the reaction CH3OH* + Cl* → CH3O* + HCl* on Rh(111)
functional: harmonic transition-state theory on rev-vdW-DF2
remark: this method missed its lab check on barriers; only an estimate, as no saddle converged
log10 of the forward reaction rate per site in s⁻¹ at unit coverages and 200 °C: -1.6
log10 of the forward reaction rate per site in s⁻¹ at unit coverages and 300 °C: 1.0
log10 of the forward reaction rate per site in s⁻¹ at unit coverages and 400 °C: 2.8
log10 of the reverse rate constant in s⁻¹ at 300 °C, per site at unit coverages: 10.4

Mg5Hg3 [P63/mcm], r2SCAN structure
functional: r2SCAN + Boltzmann transport with a constant mean free path
remark: this method missed its lab check
ordinary Hall effect (OHE) coefficient in a weak a-axis magnetic field at 295 K (negative for electrons): 4.77 ×10⁻¹⁰ m³/C
ordinary Hall coefficient R_0 in the low-field limit (T = 295 K, H ∥ c, negative for electrons): 3.99 ×10⁻¹⁰ m³/C
directionally averaged low-field Hall coefficient R_0 at T = 295 K: 4.51 ×10⁻¹⁰ m³/C

one additional H atom incorporated in an amorphous Ti35Al15N50 matrix, one simulated sample, most stable site, local environment of Ti at 1.86, 1.89, 1.89 and 1.94 Å, neglecting zero-point motion
functional: PBEsol on rescaled r2SCAN geometries
remark: not checked against measurements; a learned potential made the glass
dissolution energy per atom from gaseous H2 at the most stable site: -0.64 eV

Ir_1 on clean TiN(100), adsorption only, no surface reaction
functional: RPBE
remark: the same calculation in r2SCAN+rVV10 missed its lab check
−E_ads, relative to the free atom (positive for stable adsorption): 3.90 eV

cubic Au [Fm-3m], manganese on the gold sublattice at the γ_us configuration for (111) slip by 1/6[11-2]
functional: DFT (r2SCAN)
remark: not checked against measurements
ΔE_seg (site adjacent to the fault plane, nearest position, negative = segregation favored): 0.049 eV
segregation energy at the lowest-energy site near the fault (negative = bound): -0.003 eV
change in fault energy per 1% of sites, estimated for a dilute random solid solution: 1.2 mJ/m²

FE BaTiO3 (tetragonal, P4mm, (001) orientation) contacted on both sides by TiC(001) electrodes shorted together, 16 cation planes thick, ending in TiO2 below and BaO above, rock-salt TiC strained to fit the film, abrupt single-domain model, at the bottom electrode
functional: PBEsol with a finer k-mesh on r2SCAN+rVV10 geometries
remark: the same calculation in r2SCAN+rVV10 missed its lab check; the electrode is strained by up to 8.2%; a band edge may be pinned at the Fermi level; sensitive to the k-mesh; carriers spilled into the film in r2SCAN+rVV10, so barriers and fields reflect a pinned band edge, not the interface; includes any change in the interface's bonding
change in electron Schottky barrier height on polarization reversal (P away from minus toward the electrode): 0.82 eV

zinc blende GaAs, gallium-site vacancy neighboring an arsenic-site vacancy, charge -1, spin 1/2, about Cs symmetry, nucleus: As with 4 Ga at 2.45 to 2.46 Å, 6.21 Å from the atom with the most spin, mean of 2 alike
functional: hybrid DFT (HSE06)
remark: this charge is never the stable one; the isotropic part lacks core polarization; in a test radical the isotropic part was over 25% off the all-electron value
⁷⁵As principal hyperfine coupling constant of smallest magnitude: 25.3 MHz
arsenic-75 hyperfine tensor eigenvalue with the middle absolute value: 26.0 MHz
principal HFCC A(⁷⁵As), greatest in magnitude: 39.2 MHz

fluorinated β-Ga2O3(010) with 11.6×10¹⁴ F/cm², reaction Ga* + DME(g) → Ga(DME)* (DME = 1,2-dimethoxyethane) at a top Ga atom (originally bonded to 3 F and 2 O), surface unit cell of 1.37 nm²
functional: ωB97M-V//r2SCAN+rVV10
remark: not checked against measurements; the surface is metastable, as it has a lower form
ΔE of ligand uptake: -2.21 eV

oxidation of the germanium model compound GeF3–GeH3 at its Ge–Ge bond with AcOOH in water, reactants plus 3 explicit H2O, etchant conc. 1 M, multistep oxidative route
functional: PBE0-D3(BJ)/SMD//B3LYP-D4
remark: this method missed its lab check
Gibbs free energy of the product complex relative to the separated reactants at 25 °C: -355.2 kJ/mol

N_O in amorphous In-Ga-Zn-O (In:Ga:Zn = 1:1:4), site: O, original neighbors: Zn 1.91 Å, Zn 1.95 Å, Zn 1.96 Å, In 2.18 Å, Fermi level: CBM, reference states: ½N2 and ½O2
functional: DFT (r2SCAN)
remark: a learned potential made the glass; not checked against measurements, and a related check on crystals missed; one site in one model; in a larger cell the conduction band may take its electrons
E_form, charge state -1: 4.57 eV

am-InGaZnO4, H atom (neighbours In at 1.87 Å (which has 5 O), In at 2.09 Å (4 O); nearest O at 2.65 and 2.73 Å) at an O vacancy holding one H (charge 0; as H on metal; the missing O was bonded to 1 In, 1 Ga and 1 Zn; nearest metals In at 1.9 Å, Zn at 2.0 Å, Ga at 2.3 Å, In at 2.8 Å and In at 3.5 Å)
functional: HSE06 on r2SCAN geometries
remark: a learned potential made the glass; it may ionize in a larger cell; this form is never the stable one in HSE06
l = 0 component of the spin population in the atom's PAW augmentation sphere: 0.028 electrons

the gas-phase reaction Si2H6 → SiH2 + SiH4
functional: r2SCAN-D4//ωB97M-V
remark: the same calculation in ωB97M-V missed its lab check; the saddle lies below the separated products
ΔH‡ (298 K), one step: 170.3 kJ/mol

Br–Tc pair (neutral atoms, isolated), lowest-energy state found, μ > 0 for Tc(δ+) polarity
functional: scalar-relativistic r2SCAN
dipole moment with the atoms 0.3 Å apart: 0.26 D
dipole moment with the atoms 0.35 Å apart: -2.22 D
dipole moment with the atoms 0.4 Å apart: -1.51 D
dipole moment with the atoms 0.45 Å apart: 1.94 D
dipole moment with the atoms 0.5 Å apart: -0.96 D
dipole moment with the atoms 0.6 Å apart: -2.10 D

an O vacancy in amorphous In-Ga oxide (In:Ga = 2:1), mean over 9 sites with 2 In + 1 Ga around the O site
functional: hybrid DFT (HSE06)
remark: a learned potential made the glass; not checked against measurements; the RPA puts such levels lower in energy; leaves out sites that trap nothing; some of its traps are shallow in r2SCAN, and may ionise in a larger cell
trap depth of ε(+2/0) below the CBM, no hop between the two charge states: -0.26 eV

gaseous GeFCl2⁻, singlet, anion of: dichlorofluorogermyl radical
functional: ωB97X-D3(BJ)
Hirshfeld charge on Ge: 0.09 e
Hirshfeld charge on F: -0.34 e
Hirshfeld charge q(Cl) per atom: -0.38 e

bare Pt(111), reaction MoO2Cl2 → MoO2Cl* + Cl* at a full inhibitor layer of ethanol (bound by EtOH → C2H5O* + ½ H2; 4.2 per nm²), 1.67 nm² cell
functional: r2SCAN+rVV10
remark: the inhibitors move aside, over an unknown barrier; the reference layer relaxed to a lower form
length of the reacting Mo–Cl bond in the transition-state structure: 3.17 Å
length of the reacting Mo–Pt bond in the transition-state structure: 2.58 Å
length of the reacting Cl–Pt bond in the transition-state structure: 2.71 Å

gas-phase decomposition of the C2F5⁻ anion to CF2⁻ and neutral CF3, parent molecule: pentafluoroethyl radical
functional: ωB97M-V//ωB97X-D3(BJ)
remark: not checked against measurements
dissociation energy D_0: 4.16 eV

MoO2Cl2/m-HfO2(001) (clean surface), molecular adsorbate, areal density 0.95 nm⁻²
functional: r2SCAN+rVV10
remark: partly dissociated, with a bond stretched by over 18%; the surface is metastable, as it has a lower form; at best metastable, as a reacted form is lower in r2SCAN+rVV10; a bond of the surface opens
surface distortion energy: 2.35 eV
deformation energy of the adsorbate: 2.62 eV
interaction energy between the deformed adsorbate and the deformed surface: -8.89 eV
E_ads,nl (nonlocal dispersion part of the adsorption energy): -0.48 eV
zero-point energy change upon adsorption (ΔZPE): 0.04 eV
highest adsorbate harmonic frequency: 1025 cm^-1

amorphous SiO2 with a surface OH density of 4.1 nm⁻², surface O atom (bonded to Si, and to Mg of the adsorbate; accepting an H bond from O; 0.2 Å below the adsorbate-free surface's top heavy atom) beside the adsorbed product of the step O-H* + O-Mg(C5H5)* → (O)2Mg* + CpH (earlier: MgCp2 binds at O-H and loses Cp as CpH), coverage 0.69 × 10¹⁴ cm⁻²
functional: PBEsol ΔSCF on r2SCAN+rVV10 geometries
remark: its lab check passed, but had no case like this; one small patch, and a learned potential made the glass; the surface is metastable, as it has a lower form; the product may have lower forms
O 1s binding energy (referenced to the vacuum level of the adsorbate-free surface, calibrated to one measured line): 536.70 eV
ΔBE(O 1s) vs. the substrate peak: -1.46 eV

Si2CN4 [Aea2], interstitial Cl
functional: DFT (r2SCAN)
Q_Bader(Cl), q = +1: 0.05 e
Q_Bader(Cl), q = 0: -0.33 e
Q_Bader(Cl), q = -1: -0.44 e

gaseous Hf(NMe2)2(OiPr), name: bis(dimethylamido)(isopropoxo)hafnium
functional: ωB97M-V without VV10//ωB97X-D3(BJ)
μ_tot: 0.37 D

beta-Si3N4 [P6_3/m], substitutional hafnium impurity at the silicon site neighboring a substitutional carbon impurity at the silicon site, charge -1, C1 but nearly Cs symmetry, atom: the defect's C, with 3 N as neighbours
functional: DFT (r2SCAN)
largest principal self-force constant with all other atoms frozen: 47.7 eV/Å²
middle eigenvalue of the on-site force-constant matrix with all other atoms held fixed: 32.0 eV/Å²
on-site force constant along the softest direction (all other atoms fixed): 8.26 eV/Å²

4H-SiC(0001) surface whose top silicon atoms each carry one chemisorbed OH, N atom (in C8H26N4Zr; bonded to 2 C and Zr; one of 2 alike) of reacted Zr(NMe2)4 (turned into C8H26N4Zr (with H2 from the slab, on O)), coverage 1.02 × 10¹⁴ cm⁻²
functional: r2SCAN ΔSCF on r2SCAN+rVV10 geometries
remark: its lab check passed, but had no case like this; an idealized termination; other products may be lower
N 1s binding energy (referenced to the vacuum level of the adsorbate-free surface, calibrated to one measured line): 402.43 eV

breakup of a free In(OSiH3) molecule into atomic indium and SiH3O⁻ on electron capture
functional: ωB97M-V//ωB97X-D3(BJ)
remark: not checked against measurements
0 K thermochemical limit for the reaction: 1.21 eV

alpha-NbPd3
functional: RPBE
remark: not checked against measurements
areal ballistic conductance for transport normal to the (001) plane: 0.441 ×10¹⁵ S/m²
areal ballistic conductance for transport normal to the (100) plane: 0.587 ×10¹⁵ S/m²
areal ballistic conductance for transport normal to the (110) plane: 0.628 ×10¹⁵ S/m²
areal ballistic conductance for transport normal to the (101) plane: 0.558 ×10¹⁵ S/m²
areal ballistic conductance for transport normal to the (111) plane: 0.608 ×10¹⁵ S/m²
average Sharvin conductance per unit area over all plane orientations: 0.552 ×10¹⁵ S/m²

a-In–Ga–Zn–O with cation ratio In:Ga:Zn = 5:1:3, O atom (bonded to 1 In, 1 Ga and 2 Zn; to 2 In and 1 Ga without the defect; 3.41 Å from the defect) at interstitial H (charge -1; as a hydroxyl; nearest metals In at 2.5 Å, In at 2.6 Å, In at 2.6 Å, In at 2.7 Å and Zn at 3.4 Å)
functional: HSE06 on r2SCAN geometries
remark: such values missed their lab check; a learned potential made the glass; it may ionize in a larger cell; metals trap two of the electrons, and in HSE06 such forms are almost never as stable as charge +1; includes a lasting rearrangement of the glass
C_Q(¹⁷O): -3.16 MHz

the reaction Ir(C2H5)F5* + H* → IrF5* + C2H6* on Ir(111)
functional: optB88-vdW//rev-vdW-DF2
remark: this method puts whole depositions too far uphill
ΔE_r (each adsorbed species calculated separately): -0.11 eV

a-In–Ga–Zn–O with cation ratio In:Ga:Zn = 2:1:3, Zn atom (bonded to 4 O at 1.93 to 2.00 Å), melt-quench model no. 2, without defects
functional: r2SCAN with semicore states
remark: such values missed their lab check; a learned potential made the glass
⁶⁷Zn quadrupolar coupling constant C_Q: 25.4 MHz

aqueous half-reaction [Cu(CN)(H2O)4]⁺ + e⁻ ⇌ [Cu(CN)(H2O)3] + H2O, ligand, in any protonation state: cyanide
functional: PBE0-D3(BJ)/SMD//B3LYP-D4 with 12 explicit outer waters
remark: the method's mean absolute error on like measurements is 0.19 V
standard-state reduction potential referenced to SHE: 0.44 V

a-In–Ga–Zn–O with cation ratio In:Ga:Zn = 4:1:1, O atom (bonded to 4 In at 2.16 to 2.19 Å), melt-quench model no. 1, without defects
functional: LAK on r2SCAN geometries
remark: such values missed their lab check; a learned potential made the glass
C_Q(¹⁷O): -0.76 MHz

the gas-phase dissociation AlMe(SMe) → AlMe + SMe
functional: CCSD(T)//ωB97X-D3(BJ)
remark: not checked against measurements
BDE at 0 K: 2.28 eV

the gas-phase oxidative addition Ir(MeCp) + CH4 → IrH(MeCp)(CH3)
functional: r2SCAN-D4//ωB97X-D3(BJ)
remark: the same calculation in ωB97M-V missed its lab check on activation energies; a lower saddle may exist; one step's saddle wasn't found in DFT; strong spin-orbit coupling is left out
enthalpy of the singlet transition state for step 2 of 2 relative to the separated reactants at 298 K: -38.1 kJ/mol